Calculated properties

At the PBEsol level, HfZrVN2 [R3m] (lattice parameters set to HfZrNbN2 values) shows a resistivity from phonons at 300 K (in the basal plane) of 63.21 μΩ cm, a resistivity from phonons at 300 K (along c) of 26.36 μΩ cm, an electron-phonon coupling constant λ of 0.582 and an electrons' mean free path at 300 K of 3.298 nm.
According to HSE06, Cu2ZnSnSe2S2 [Pmn2_1] (remark: doubtful: it includes the strain energy of another functional's geometry) has an energy of mixing from Cu2ZnSnS4 and Cu2ZnSnSe4 in the Pmn21 structure of 10.27 meV/atom.